{"formula": "MoCr", "sg": "Fd-3m", "xc": "WC", "calculated band gap [eV]": 0.00}
{"formula": "Ba3WO6", "sg": "C2/m", "case": "H substituting for O (3-fold site), 1 in 24", "xc": "GGA-PBEsol", "substitution energy [eV]": 4.41}
{"formula": "ZrAgCsF₆", "sg": "P312, no. 149", "case": "neutral Cs monovacancy (VCs), 54 atoms per supercell, pure elements as reference", "xc": "GGA-PBEsol", "defect formation energy [eV]": 5.29}
{"formula": "Sn₂Ca₄N", "sg": "I4₁/amd, no. 141", "xc": "GGA-PBEsol", "calculated band gap [eV]": 0.00}